* dissociation of adsorbed COOH into adsorbed CO2 and H on CO-precovered Ru(10-15) (8.9 CO per nm²), slab cell with a surface area of 1.35 nm²: rev-vdW-DF2 (remark: the layer rearranges into a higher form than its reference, and a lower one may exist; the search may have missed a lower arrangement of the layer) stretched O-H bond length in the TS geometry (bond breaking) 1.37 angstrom, magnitude of the imaginary vibrational wavenumber at the saddle point, slab kept rigid 1006 cm-1, net Bader charge of the adsorbate at the transition state -0.64 e, ZPE correction to the forward barrier -0.21 eV
* monoclinic ZrO2, Cl–C complex (Cl_O–C_O), charge 0, spin 1/2, on the O site with 4 Zr at a mean 2.21 Å and the O site with 3 Zr at a mean 2.09 Å, about C1 symmetry, nucleus: Cl with 3 Zr at 2.43 to 2.58 Å, 1 C at 2.49 Å and 3 O at 2.67 to 2.78 Å, part of the defect, 2.49 Å from the atom with the most spin: r2SCAN on HSE06 geometries (remark: this charge is never the stable one) ³⁵Cl nuclear quadrupole coupling constant e²qQ/h 12.2 MHz, atomic spin population (Voronoi partitioning) 0.094 electrons
* ZrO2 with the monoclinic P21/c structure and dual cation substitution by Si (3.12%) and Ti (3.12%), fully relaxed, single Zr30SiTiO64 SQS: r2SCAN+rVV10 effective coordination number of Si 4.0, mean bond distance of Si to its bonded neighbours 1.667 angstrom, effective coordination number of Zr 6.6, mean bond distance of Zr to its bonded neighbours 2.136 angstrom, effective coordination number of Ti 5.0, mean bond distance of Ti to its bonded neighbours 1.965 angstrom
* gallium zinc oxide (amorphous, 5 Ga per 1 Zn), Ga atom (bonded to 5 O; to 4 O without the defect; 3.37 Å from the defect) at interstitial H (charge -1; as a hydroxyl; nearest metals Ga at 2.5 Å, Ga at 2.5 Å, Ga at 2.5 Å, Zn at 2.6 Å and Ga at 3.2 Å): r2SCAN meta-GGA (remark: not checked against measurements; a learned potential made the glass; metals trap two of the electrons; without the cell's charged background, about 0.2 eV higher per unit of positive charge; with the core hole its sign may differ) Ga 1s binding energy shift in the initial-state approximation, relative to the Ga mean in the pristine film 0.12 eV, initial-state contribution to the Ga 1s binding energy shift, referenced to the same atom with no defect present -0.13 eV
* monoclinic HfO2, Zr–Lu complex (Zr_Hf–Lu_Hf), charge +1, spin 1, about C1 symmetry, nucleus: Lu with 7 O at 2.13 to 2.43 Å, part of the defect, 2.25 Å from the atom with the most spin: PBEsol on HSE06 geometries atomic spin population (Voronoi partitioning) 0.032 electrons
* β-Si3N4(0001) with 6.0 NH2 and 6.0 NH per nm², band of the antisymmetric N-H stretch of weakly hydrogen-bonded NH2 bonded to Si (3 modes per cell) at the reacting site before the step N-H* + Ru(EtCp)(dmpd) → N-Ru(EtCp)* + Hdmpd (dmpd = 2,4-dimethylpentadienyl), 1.5 nm² cell: DFT (PBEsol) (remark: not checked against measurements; rough, from few k-points) integrated IR absorption intensity per cell, summed over both in-plane polarisations 110 km/mol
* HBr on Ge(111) whose top Ge atoms each carry one Cl, adsorbed as the whole molecule, 0.80 per square nanometre: r2SCAN+rVV10 total Bader charge summed over the adsorbate atoms, net of nuclear charge 0.00 e, vacuum level shift upon adsorption 0.25 eV
* γ-InSe (R3m) doped with Cl on 3.12% of the Se sites (5.3×10²⁰ cm⁻³), bulk layered compound, periodically repeated neutral dopant, 3-fold In-coordinated site in the top half of its layer along z, undoped r2SCAN+rVV10 lattice parameters, scalar-relativistic: TASK on r2SCAN+rVV10 geometries (remark: not checked against measurements) number of conduction electrons per impurity atom 1
* indium zinc oxide (amorphous, 1 In per 3 Zn), Zn atom (neighbours O at 1.95, 1.98 and 2.05 Å; H at 1.70 Å; nearest metal In at 3.03 Å; 1.7 Å from the defect) at an O vacancy holding one H (charge -1; as H on metal; the missing O was bonded to 1 In and 3 Zn; nearest metals Zn at 1.5 Å, Zn at 1.9 Å, In at 2.2 Å, Zn at 2.7 Å and Zn at 2.9 Å): HSE06 ΔSCF on r2SCAN geometries (remark: not checked against measurements; a learned potential made the glass; it may ionize in a larger cell; metals trap two of the electrons, and in HSE06 such forms are almost never as stable as charge +1; without the cell's charged background, about 0.2 eV higher per unit of positive charge) ΔBE(Zn 2p) relative to the Zn mean in the defect-free film 0.10 eV
* gaseous RuCp(allyl), name: (allyl)(cyclopentadienyl)ruthenium: binary-encounter-Bethe (BEB) theory on G0W0 levels//ωB97X-D3(BJ) (remark: not checked against measurements) electron-impact total ionization cross section (TICS) at 8 eV 0.369 Å², electron-impact total ionization cross section (TICS) at 10 eV 1.80 Å², electron-impact total ionization cross section (TICS) at 12 eV 3.75 Å², electron-impact total ionization cross section (TICS) at 15 eV 7.17 Å², electron-impact total ionization cross section (TICS) at 20 eV 13.1 Å², electron-impact total ionization cross section (TICS) at 30 eV 21.4 Å²
* O elimination from cyclo[CH(O)CH2CH2CHCHCH2CH2CH]* on Rh(100) to give cod* + O*, cod: 1,5-cyclooctadiene: RPBE//rev-vdW-DF2 transition-state energy relative to the adsorbed reactant 0.82 eV
* gaseous SiPhCl2, name: dichloro(phenyl)silicon: G0W0@ωB97X-D3(BJ)//ωB97X-D3(BJ) (remark: not checked against measurements) vertical ionization energy from occupied level 7 (counted from the HOMO, degenerate levels as one) 12.1 eV, vertical ionization energy from occupied level 8 (counted from the HOMO, degenerate levels as one) 12.6 eV, vertical ionization energy from occupied level 9 (counted from the HOMO, degenerate levels as one) 12.6 eV, vertical ionization energy from occupied level 10 (counted from the HOMO, degenerate levels as one) 12.8 eV, vertical ionization energy from occupied level 11 (counted from the HOMO, degenerate levels as one) 13.1 eV, vertical ionization energy from occupied level 12 (counted from the HOMO, degenerate levels as one) 14.0 eV
* ZrSSe (Se-Zr-S upward) on SnSe2, AbC BaC stacked heterobilayer, stacking listed bottom to top, anions in uppercase, layers strained to a common in-plane lattice constant: HSE06-D3(BJ) on r2SCAN+rVV10 geometries (remark: not checked against measurements; sensitive to the layer spacing, which this method didn't relax) E − E(AbC AcB) -16.96 meV per unit cell
* SnF4(001), reaction Sn* + F* + Zn(C2H5)2(g) → Sn(C2H5)* + ZnF(C2H5)(g) at a top Sn atom (originally bonded to 6 F), 1.65 nm² slab cell: rev-vdW-DF2//r2SCAN+rVV10 (remark: not checked against measurements) reaction energy of the ligand's uptake -1.40 eV
* gas-phase dissociation Hf(NMe2)3(SMe)⁻ → Hf(NMe2)2(SMe) + NMe2⁻: ωB97M-V//ωB97X-D3(BJ) (remark: not checked against measurements; the ion is at best metastable) fragmentation energy at 0 K 3.38 eV
* amorphous In-Ga-Zn oxide (In:Ga:Zn = 3:2:1), In atom (bonded to 5 O; 3.66 Å from the defect) at interstitial H (charge -1; as a hydroxyl; nearest metals Ga at 2.6 Å, In at 2.7 Å, In at 2.8 Å, In at 3.0 Å and In at 3.4 Å): r2SCAN meta-GGA (remark: not checked against measurements; a learned potential made the glass; it may ionize in a larger cell; metals trap two of the electrons, and in HSE06 such forms are almost never as stable as charge +1; without the cell's charged background, about 0.2 eV higher per unit of positive charge; with the core hole its sign may differ) In 1s binding energy shift in the initial-state approximation, relative to the In mean in the pristine film 0.04 eV, initial-state contribution to the In 1s binding energy shift, referenced to the same atom with no defect present -0.14 eV
* amorphous In-Ga-Zn oxide (In:Ga:Zn = 1:1:2), Zn atom (bonded to 4 O; 2.49 Å from the defect) at an O vacancy holding two H (charge 0; as two H on metals; the missing O was bonded to 1 In, 1 Ga and 2 Zn; nearest metals In at 2.1 Å, Zn at 2.1 Å, Zn at 2.1 Å, Ga at 2.5 Å and Zn at 3.4 Å): r2SCAN meta-GGA (remark: not checked against measurements; a learned potential made the glass; with the core hole its sign may differ) Zn 1s binding energy shift in the initial-state approximation, relative to the Zn mean in the pristine film -0.11 eV, initial-state contribution to the Zn 1s binding energy shift, referenced to the same atom with no defect present 0.22 eV
* amorphous Ga-Zn oxide (Ga:Zn = 1:1), Ga atom (bonded to 4 O; 3.77 Å from the defect) at an O vacancy holding one H (charge -1; as H on metal; the missing O was bonded to 2 Ga and 1 Zn; nearest metals Ga at 1.2 Å, Ga at 1.7 Å, Zn at 2.7 Å, Ga at 3.5 Å and Zn at 3.6 Å): HSE06 on r2SCAN geometries (remark: such values missed their lab check; a learned potential made the glass; metals trap two of the electrons) C_Q (e²qQ/h) of ⁷¹Ga 12.7 MHz
* sublimation Ga2(C3H7S)6(s) → Ga2(C3H7S)6(g) (C3H7S has SMILES CC(C)[S-]), molecular crystal, P-1 symmetry, 1 formula unit per primitive cell, putative structure isotypic with the Al analogue, ordered stand-in for a disordered structure: r2SCAN+rVV10//rev-vdW-DF2 (remark: the same calculation in rev-vdW-DF2 missed its lab check on differences between like compounds) Δ_subH at 298 K 159.5 kJ/mol
* second transition state in the aqueous cleavage of the Si-Si bond of Si(OH)3-Si(SiH3)(GeH3)2 (a cluster model of SiGe) by OH⁻, 3 further explicit waters, etchant at 1 mol/L, associative path; at this point: Si-Si breaks: ωB97M-V/SMD//B3LYP-D4 Si-Si WBO (bond to leaving group) 0.48, net atomic charge of the silicon centre from intrinsic atomic orbitals 1.74 e, leaving Si atom charge (IAO) -0.33 e
* clean W(110) surface, surface W atom (bonded to 10 W, and to C and Zn of the adsorbate; 0.2 Å above the adsorbate-free surface's top heavy atom) beside intact adsorbed ZnEt2, surface coverage 0.88 nm⁻²: RPBE ΔSCF on r2SCAN+rVV10 geometries (remark: its lab check passed, but had no case like this; at best metastable, as a reacted form is lower) W 4f7/2 BE (vs. EF, one-point calibration to experiment) 31.20 eV, W 4f7/2 relative binding energy (substrate line set to zero) -0.19 eV
* H-covered Si(111), reaction GeH3(g) + H* → GeH4(g) (abstraction by a radical) at a surface Si atom, 1.15 nm² cell: HSE06-D3(BJ)//r2SCAN+rVV10 (remark: r2SCAN+rVV10 missed its lab check on barriers; a barrierless path may exist) activation energy with respect to the adsorbed reactant 0.10 eV, transition state energy with respect to the isolated reactants -0.22 eV, Eb,rev referenced to the adsorbed products 0.32 eV, overall activation energy, largest rise from any state to a later one, with desorption included 0.25 eV
* substitutional As on a Si site at the C54 TiSi2(001)/N-terminated wurtzite AlN(000-1) coincidence interface, one solute per 0.79 nm² of interface, 4:9 surface-cell match, rotation angle 0.1°, AlN under 2.5% and 1.9% in-plane strain, a shortest, c longest: RPBE (remark: the same calculation in r2SCAN missed its lab check; an idealized interface, with no sites tried inside the AlN; the conductor would break within itself first; the fracture surfaces are metastable) solute-induced change in the work of separation per solute atom in the Rice-Wang model, solute on the TiSi2 side after fracture (negative = embrittling) -1.09 eV
* N penetration into Ti5Si3(0001) (Si/Ti termination), weakest-bound of 2 N adatoms per supercell (4.2 atoms/nm²), from its preferred subsurface site in the top 2.15 Å to its preferred site 2.15 to 4.3 Å below the surface, others still adsorbed: BEEF-vdW + harmonic transition-state theory on rescaled rev-vdW-DF2 geometries and vibrations (remark: not checked against measurements) lg(k/s⁻¹) at 200 °C -14.8, lg(k/s⁻¹) at 300 °C -10.0, lg(k/s⁻¹) at 400 °C -6.6